Simulation summary

* monoclinic Ga₆ZnCa₂ (No. 12): MACE-MPA-0 (machine-learned potential) bulk modulus B 43 GPa
* face-centered cubic Pd, substitutional platinum impurity (Pt_Pd), substitution level 1/27: r²SCAN DOS within ~0.4 eV of EF 1.735 states/eV per atom
* monoclinic GaZnCuS₃ (No. 8): r²SCAN+D4 harmonic average of the effective mass of holes over crystal directions 0.517 mₑ
* tetragonal Cu₂O (No. 96), (101)-oriented surface, 7.0 Å thick film: r²SCAN (remark: doubtful: the cells may differ in a second way, such as a distortion that only some of them made, so their differences needn't come from the stated change) electron affinity χ 4.41 eV; vs lab value: Cu2O (cuprite, Pn-3m): electron affinity = 3.3 eV (approximate)
* half-Heusler RuHfSb, (110)-oriented surface, 4.4 Å thick film: r²SCAN computed band gap Eg 0.00 eV
* monoclinic SnTi₂WS₈ (No. 12), neutral antisite tin on the titanium sublattice (Sn_Ti), periodic cell with 36 atoms: r²SCAN DOS within ~0.4 eV of EF 0.319 states/eV per atom
* tetragonal GaScCa (No. 129), neutral nitrogen interstitial (Nᵢ), pure-element reservoirs, 24-atom supercell: GGA-PBEsol formation energy E_f -1.56 eV
* B2 AlRu, lead atom occupying a ruthenium lattice site (Pb_Ru), substitution level 1/16: GGA-PBEsol DOS within ~0.4 eV of EF 0.635 states/eV per atom
* tetragonal CuAg₃ (No. 129), neutral native copper interstitial (Cuᵢ), periodic cell with 32 atoms: SOGGA DOS within ~0.4 eV of EF 0.283 states/eV per atom
* orthorhombic Al₃GaP₂As₂ (No. 35), neutral phosphorus monovacancy (V_P), periodic cell with 32 atoms: DD-r²SCANH (remark: doubtful: a hybrid seldom loses a moment, so this one has probably kept a false state from its start) computed largest eigenvalue gap in the neighborhood of the Fermi level 1.395 eV, computed HOMO-LUMO gap 0.000 eV, net spin magnetic moment per cell 0.000 μB, largest local magnetic moment (spin contribution) 0.002 μB
* tetragonal MnCaSb₂ (No. 129), (100)-oriented surface, 8.6 Å thick film: CHGNet 0.3.0 (machine-learned potential) (remark: not the ground state) surface energy per unit area 0.46 J m⁻²
* trigonal Pb₂MgSSe₂ (No. 156), (112̄0)-oriented surface, 4.1 Å thick film: r²SCAN surface energy per unit area 0.21 J m⁻²
* TiNbGe2Si2 (C2), (100) surface, 6.4 Å film: MACE-MPA-0 (machine-learned potential) surface energy per unit area 1.66 J m⁻²
* NaBeP (P-6m2): MACE-MPA-0 (machine-learned potential) second-order elastic constant C44 25.44 GPa, isotropic Poisson ratio (VRH) 0.226
* zinc blende BeSe, phosphorus atom occupying a beryllium lattice site (P_Be), substitution level 1/27: r²SCAN substitution energy 5.52 eV
* monoclinic Al₃In₂P₅ (No. 5), (100)-oriented surface, 4.4 Å thick film: HSE computed minimum direct band gap 1.408 eV
* monoclinic BaSe₃ (No. 7), neutral selenium monovacancy (V_Se) (site 2 of 3), selenium-rich, 32 atoms/cell: GGA-PBEsol formation energy E_f 0.58 eV
* monoclinic InRh₄Ti₃ (No. 12): HISS computed band gap Eg 0.00 eV
* Ta4MoS3Se7 (Cm), Sb substituting for S (site 1 of 3), 1 in 9: rVV10 substitution energy 2.57 eV
* NbS₂, nanosheet: r²SCAN work function φ 5.45 eV
* orthorhombic CoUGe (No. 62), (010)-oriented surface, 6.5 Å thick film: r²SCAN computed band gap Eg 0.00 eV; vs lab value: bulk CoUGe (Pnma): band gap = 0 eV (a metal, no gap)
* monazite-type CaSeO₄: B3LYP computed largest eigenvalue gap in the neighborhood of the Fermi level 5.883 eV, computed HOMO-LUMO gap 5.883 eV
* monoclinic InAlB₂Sb₃As (No. 8): rev-vdW-DF2 formation enthalpy 0.28 eV per atom
* CoTeI, neutral Te-on-I antisite in a sheet, 36-atom cell: GGA-PBEsol (remark: doubtful: the moment doesn't fit the electron count, so bands are partly filled on this k-mesh) computed HOMO-LUMO gap 0.000 eV